First-principles data

1. KVF₆ (potassium hexafluorovanadate(V)) in Fm-3m: r2SCAN+U magnetic moment 0.0 μB/atom
2. Eu-Ag-Bi compound EuAgBi in Pnma: r²SCAN density 9.29 g/cm³, energy above competing phases 9 meV/atom, cohesive energy 3.13 eV/atom, states at Fermi level 0.14 per eV per atom
3. Cu₅SbS₄ in Cmc2₁: r2SCAN+rVV10 density 5.41 g/cm³, energy above competing phases 76 meV/atom, cohesive energy 3.78 eV/atom
4. Mn-Fe compound Mn₃Fe in P6₃/mmc: GGA-PBE largest atomic moment 0.56 μB, magnetisation 0.00 T, size of the spin polarisation at Fermi level 0.0 %, lead of parallel spins over the best other order -1 meV per magnetic atom
5. titanium chloride Ti₇Cl₁₆ in Pnnm: r2SCAN+rVV10 (remark: the magnetic order is undecided) magnetic moment 0.0 μB/atom
6. L12 Pt3Pb in Pm-3m: GGA-PBE shear modulus 43 GPa, Young's modulus 118 GPa
7. KPtF6 in R-3: r²SCAN (remark: the magnetic order is undecided) magnetic moment 0.1 μB/atom
8. K2FeO3 in C2/c: r2SCAN+U density 3.30 g/cm³